First-principles data

Q: What does DFT-r2SCAN give for Ge4Lu6O17 in P2/c, #13?
A: The root-mean-square displacement of Lu along one axis at 0 K is 0.030 angstrom, the root-mean-square displacement of Ge along one axis at 0 K is 0.034 angstrom and the root-mean-square displacement of O along one axis at 0 K is 0.057 angstrom.

Q: What does DFT-r2SCAN give for S3Sc2 in C2/c, #15?
A: The root-mean-square displacement of Sc along one axis at 0 K is 0.047 angstrom and the root-mean-square displacement of S along one axis at 0 K is 0.051 angstrom.

Task: estimate the r2SCAN+rVV10 result for GeKS4Tb in P21, #4.
Answer: root-mean-square displacement of K along one axis at 0 K 0.069 angstrom, root-mean-square displacement of Tb along one axis at 0 K 0.037 angstrom, root-mean-square displacement of Ge along one axis at 0 K 0.042 angstrom and root-mean-square displacement of S along one axis at 0 K 0.055 angstrom

Q: What does DFT-r2SCAN give for BaO13Ti6 in P-1, #2?
A: The root-mean-square displacement of Ba along one axis at 0 K is 0.040 angstrom, the root-mean-square displacement of Ti along one axis at 0 K is 0.041 angstrom and the root-mean-square displacement of O along one axis at 0 K is 0.055 angstrom.

Q: What does DFT-r2SCAN give for GaNi2Y2 in Immm, #71?
A: The root-mean-square displacement of Y along one axis at 0 K is 0.041 angstrom, the root-mean-square displacement of Ni along one axis at 0 K is 0.048 angstrom and the root-mean-square displacement of Ga along one axis at 0 K is 0.043 angstrom.

Q: What does DFT-r2SCAN give for Ag2AlBO4 in I-4, #82?
A: The root-mean-square displacement of Ag along one axis at 0 K is 0.045 angstrom, the root-mean-square displacement of Al along one axis at 0 K is 0.043 angstrom, the root-mean-square displacement of B along one axis at 0 K is 0.052 angstrom and the root-mean-square displacement of O along one axis at 0 K is 0.056 angstrom.

Q: What does DFT-r2SCAN give for InNbO4 in Pnc2, #30?
A: The root-mean-square displacement of In along one axis at 0 K is 0.033 angstrom, the root-mean-square displacement of Nb along one axis at 0 K is 0.032 angstrom and the root-mean-square displacement of O along one axis at 0 K is 0.055 angstrom.

Task: estimate the r2SCAN+U result for Cr2O6ScV in R3, #146.
Answer: root-mean-square displacement of Sc along one axis at 0 K 0.040 angstrom, root-mean-square displacement of Cr along one axis at 0 K 0.035 angstrom, root-mean-square displacement of V along one axis at 0 K 0.037 angstrom and root-mean-square displacement of O along one axis at 0 K 0.051 angstrom

Task: estimate the DFT-r2SCAN result for CoNi7Si8 in P-1, #2.
Answer: root-mean-square displacement of Co along one axis at 0 K 0.037 angstrom, root-mean-square displacement of Ni along one axis at 0 K 0.039 angstrom and root-mean-square displacement of Si along one axis at 0 K 0.046 angstrom

Q: What does DFT-r2SCAN give for BiTeO4 in C2?
A: The root-mean-square displacement of Bi along one axis at 0 K is 0.033 angstrom, the root-mean-square displacement of Te along one axis at 0 K is 0.032 angstrom and the root-mean-square displacement of O along one axis at 0 K is 0.059 angstrom.

Q: What does r2SCAN+U give for O8Sr6U in Fm-3m, #225?
A: The root-mean-square displacement of Sr along one axis at 0 K is 0.040 angstrom, the root-mean-square displacement of U along one axis at 0 K is 0.026 angstrom and the root-mean-square displacement of O along one axis at 0 K is 0.061 angstrom.

Q: What does r2SCAN+rVV10 give for NaPSr in P-62m, #189?
A: The root-mean-square displacement of Na along one axis at 0 K is 0.066 angstrom, the root-mean-square displacement of Sr along one axis at 0 K is 0.045 angstrom and the root-mean-square displacement of P along one axis at 0 K is 0.055 angstrom.

Q: What does DFT-r2SCAN give for rammelsbergite (As2Ni) in Pnnm, #58?
A: The root-mean-square displacement of Ni along one axis at 0 K is 0.038 angstrom and the root-mean-square displacement of As along one axis at 0 K is 0.038 angstrom.

Task: estimate the r2SCAN+rVV10 result for chalcopyrite AgInSe2 in I-42d.
Answer: root-mean-square displacement of Ag along one axis at 0 K 0.059 angstrom, root-mean-square displacement of In along one axis at 0 K 0.044 angstrom and root-mean-square displacement of Se along one axis at 0 K 0.048 angstrom

Q: What does r2SCAN+U give for CoCrO6W in P42nm, #102?
A: The root-mean-square displacement of Co along one axis at 0 K is 0.033 angstrom, the root-mean-square displacement of Cr along one axis at 0 K is 0.035 angstrom, the root-mean-square displacement of W along one axis at 0 K is 0.025 angstrom and the root-mean-square displacement of O along one axis at 0 K is 0.051 angstrom.

Q: What does DFT-r2SCAN give for BiZn2ScO6 in R3?
A: The root-mean-square displacement of Bi along one axis at 0 K is 0.027 angstrom, the root-mean-square displacement of Zn along one axis at 0 K is 0.044 angstrom, the root-mean-square displacement of Sc along one axis at 0 K is 0.041 angstrom and the root-mean-square displacement of O along one axis at 0 K is 0.056 angstrom.

Q: What does DFT-r2SCAN give for O4SiSr2 in Fddd, #70?
A: The root-mean-square displacement of Sr along one axis at 0 K is 0.041 angstrom, the root-mean-square displacement of Si along one axis at 0 K is 0.043 angstrom and the root-mean-square displacement of O along one axis at 0 K is 0.060 angstrom.

Q: What does DFT-r2SCAN give for CoSSn in P21/c, #14?
A: The root-mean-square displacement of Co along one axis at 0 K is 0.037 angstrom, the root-mean-square displacement of Sn along one axis at 0 K is 0.034 angstrom and the root-mean-square displacement of S along one axis at 0 K is 0.044 angstrom.

Task: estimate the DFT-r2SCAN result for Ba2InO3Br in P4/nmm.
Answer: root-mean-square displacement of Ba along one axis at 0 K 0.038 angstrom, root-mean-square displacement of In along one axis at 0 K 0.033 angstrom, root-mean-square displacement of O along one axis at 0 K 0.068 angstrom and root-mean-square displacement of Br along one axis at 0 K 0.048 angstrom

Q: What does DFT-r2SCAN give for BaCuScSe3 in Cmcm?
A: The root-mean-square displacement of Ba along one axis at 0 K is 0.041 angstrom, the root-mean-square displacement of Cu along one axis at 0 K is 0.052 angstrom, the root-mean-square displacement of Sc along one axis at 0 K is 0.049 angstrom and the root-mean-square displacement of Se along one axis at 0 K is 0.042 angstrom.

Q: What does DFT-r2SCAN give for cubic F10KY3?
A: The root-mean-square displacement of K along one axis at 0 K is 0.068 angstrom, the root-mean-square displacement of Y along one axis at 0 K is 0.035 angstrom and the root-mean-square displacement of F along one axis at 0 K is 0.063 angstrom.

Task: estimate the DFT-r2SCAN result for 2H delafossite AgAlO2.
Answer: root-mean-square displacement of Ag along one axis at 0 K 0.037 angstrom, root-mean-square displacement of Al along one axis at 0 K 0.042 angstrom and root-mean-square displacement of O along one axis at 0 K 0.049 angstrom

Task: estimate the DFT-r2SCAN result for Zn3CrN4 in Pmn21.
Answer: root-mean-square displacement of Zn along one axis at 0 K 0.042 angstrom, root-mean-square displacement of Cr along one axis at 0 K 0.034 angstrom and root-mean-square displacement of N along one axis at 0 K 0.052 angstrom

Task: estimate the DFT-r2SCAN result for CsCl-type HfRh.
Answer: root-mean-square displacement of Hf along one axis at 0 K 0.032 angstrom and root-mean-square displacement of Rh along one axis at 0 K 0.047 angstrom

Q: What does DFT-r2SCAN give for O6Pt2Sr3 in C2/c, #15?
A: The root-mean-square displacement of Sr along one axis at 0 K is 0.040 angstrom, the root-mean-square displacement of Pt along one axis at 0 K is 0.027 angstrom and the root-mean-square displacement of O along one axis at 0 K is 0.056 angstrom.

Task: estimate the DFT-r2SCAN result for CoSnZr in P-62m, #189.
Answer: root-mean-square displacement of Zr along one axis at 0 K 0.036 angstrom, root-mean-square displacement of Co along one axis at 0 K 0.043 angstrom and root-mean-square displacement of Sn along one axis at 0 K 0.033 angstrom

Q: What does r2SCAN+rVV10 give for RbDyZnTe3 in Cmcm?
A: The root-mean-square displacement of Rb along one axis at 0 K is 0.057 angstrom, the root-mean-square displacement of Dy along one axis at 0 K is 0.039 angstrom, the root-mean-square displacement of Zn along one axis at 0 K is 0.051 angstrom and the root-mean-square displacement of Te along one axis at 0 K is 0.041 angstrom.

Q: What does DFT-r2SCAN give for BaO4Y2 in Cmcm, #63?
A: The root-mean-square displacement of Ba along one axis at 0 K is 0.036 angstrom, the root-mean-square displacement of Y along one axis at 0 K is 0.035 angstrom and the root-mean-square displacement of O along one axis at 0 K is 0.058 angstrom.

Task: estimate the DFT-r2SCAN result for Rb2NaGaF6 in Fm-3m.
Answer: root-mean-square displacement of Rb along one axis at 0 K 0.048 angstrom, root-mean-square displacement of Na along one axis at 0 K 0.062 angstrom, root-mean-square displacement of Ga along one axis at 0 K 0.038 angstrom and root-mean-square displacement of F along one axis at 0 K 0.066 angstrom

Task: estimate the r2SCAN+U result for Ruddlesden-Popper Ca2MnO4 in I41/acd, #142.
Answer: root-mean-square displacement of Ca along one axis at 0 K 0.049 angstrom, root-mean-square displacement of Mn along one axis at 0 K 0.034 angstrom and root-mean-square displacement of O along one axis at 0 K 0.057 angstrom

Q: What does r2SCAN+rVV10 give for C2H2N8O3Pb in C2/c?
A: The root-mean-square displacement of Pb along one axis at 0 K is 0.039 angstrom, the root-mean-square displacement of C along one axis at 0 K is 0.056 angstrom, the root-mean-square displacement of O along one axis at 0 K is 0.071 angstrom, the root-mean-square displacement of N along one axis at 0 K is 0.061 angstrom and the root-mean-square displacement of H along one axis at 0 K is 0.147 angstrom.

Q: What does DFT-r2SCAN give for Cu2F5 in C2/c, #15?
A: The root-mean-square displacement of Cu along one axis at 0 K is 0.039 angstrom and the root-mean-square displacement of F along one axis at 0 K is 0.062 angstrom.